4H-silicon carbide ((0001)-plane biaxial strain: -1.6%) was studied in EDIP (force field), where its strain-induced change in total energy equals 8.667 meV atom⁻¹ and its mean biaxial stress (tension positive) equals -8.527 GPa.